Simulation summary

freestanding (100)-oriented ZrO₂ thin film 6 cation layers thick, cut from the ferroelectric orthorhombic Pca2_1 phase, c as the polar axis, uptake of 2 H₂O per surface in a 26 Å² cell by PBEsol on r2SCAN+rVV10 geometries (remark: not checked against measurements; sensitive to the arrangement of H) => abs(E_vac(top face) − E_vac(bottom face)) 0.00 eV